compound	space group	case	experiment	theory	remark	result
cadmium diarsenide (CdAs2)	I4122	-	formation enthalpy -4.2 kcal/mol (298 K)	HSE	doubtful: it includes the strain energy of another functional's geometry	ΔHf -0.2 eV per atom
Mg6Rh2Pd	P-3m1	-	-	HSE	-	calculated band gap 0.0 eV
CaAgAs	F-43m	-	-	r²SCAN	-	lowest optical phonon frequency at Γ (imaginary shown as negative) 121.9 cm-1
Al3PAs2	P3m1	-	-	PET-OMat-S+D3(BJ) (machine-learned potential)	-	ΔHf -0.5 eV per atom
ordered Cs0.5Na0.5MgP	P4mm	-	-	PBEsol on HSE06 bands+SOC	-	orientation-averaged electron mobility at 300 K 175.1 cm²/(V s); μn (⊥ c, T = 300 K) 188.8 cm²/(V s); electron mobility parallel to c at 300 K 147.5 cm²/(V s); isotropically averaged hole mobility (T = 300 K) 12.47 cm²/(V s); in-plane (ab) hole mobility at 300 K 16.36 cm²/(V s); c-axis hole mobility at 300 K 4.692 cm²/(V s)
pyrite-type GeN2	Pa-3	+0.5% (001) biaxial strain	-	SevenNet-l3i5+D3(BJ) (machine-learned potential)	-	volume per atom 9 Å3/atom
Cd3Sc3Bi3SeS2	Cm	-	-	GGA-PBEsol	-	ΔHf -0.4 eV per atom
Sn2SeS3	R-3m	-	-	rev-vdW-DF2	-	ΔH_mix relative to SnS2 (Fd-3m) and SnSe2 (Fd-3m) 2.488 meV/atom
Sn5Si	P-62m	-	-	HSE	-	calculated band gap 0.0 eV
SnCdZn6Se8	P-42m	-	-	HSE12s	-	calculated min. direct gap 1.796 eV
Na2SnTeO6	R3	-1% strain applied along the [0001] axis	-	r²SCAN	without LO-TO splitting	highest phonon wavenumber at q = 0 (without LO–TO splitting) 679 cm-1
LaZrNi4Ga2	P-6m2	-	-	GGA-PBEsol	-	elastic stiffness c33 149.7 GPa; elastic stiffness c44 30.15 GPa; Hill-averaged Poisson ratio 0.353; longitudinal acoustic velocity (polycrystalline average) 4.619 km/s; polycrystalline transverse sound velocity 2.200 km/s; Debye temperature derived from elastic moduli 293.9 K
MoZn	P21/m	-	-	r²SCAN	-	volume per atom 15 Å3/atom
NbVN2	P3m1	-	-	HSE	without LO-TO splitting	highest phonon wavenumber at q = 0 (without LO–TO splitting) 681 cm-1
TaPd	P4/nmm	-1.6% strain applied along the [100] axis	-	GGA-PBEsol	-	lowest optical phonon frequency at Γ (imaginary shown as negative) 132.7 cm-1
FeGeN2	P63/mmc	-	-	GGA-PBEsol	without LO-TO splitting	highest phonon wavenumber at q = 0 (without LO–TO splitting) 728 cm-1
HfTa3Cr8	P-4m2	-	-	PET-OMat-S (machine-learned potential)	-	volume per atom 14 Å3/atom
LaZrCo2Si2	P-3m1	-2% (0001) biaxial strain	-	GGA-PBEsol	-	lowest optical phonon frequency at Γ (imaginary shown as negative) 67.72 cm-1
HfNbBN	R3m	on the lattice of HfNbCN	-	GGA-PBEsol	-	average nearest-neighbor distance 2.227 Å; ⟨dNN⟩ (B site, 6-fold coordination) 2.256 Å
PdO2	R-3m	on the lattice of NiO2	-	rVV10	-	lowest optical phonon frequency at Γ (imaginary shown as negative) 501.6 cm-1
CdBe2S2Se	Imm2	-0.8% strain applied along the [100] axis	-	r²SCAN	-	lowest optical phonon frequency at Γ (imaginary shown as negative) 85.50 cm-1; mean clamped-ion dielectric constant 5.590; directionally averaged long-wavelength refractive index 2.364
wolframite-type gallium tantalate	P2/c	+1.2% (001) biaxial strain	-	HSE	-	lowest optical phonon frequency at Γ (imaginary shown as negative) 114.1 cm-1
LaPdP	P63/mmc	-	-	GGA-PBEsol	-	volume per atom 20 Å3/atom
IrGe2	Pnnm	-	-	HSE	-	lowest optical phonon frequency at Γ (imaginary shown as negative) 66.22 cm-1